With r2SCAN, we obtain for orthorhombic Y5Bi in Cmmm a bulk modulus of 44 GPa. With r2SCAN, we obtain for monoclinic MgGa2TeS6 in C2/c a ∂E_g/∂p of 22.3 meV/GPa, a computed bandgap volume deformation potential α_V of -1.13 eV, a computed hydrostatic deformation potential of the lowest direct gap (dE/d ln V) of -0.97 eV and a bulk modulus of 50.6 GPa.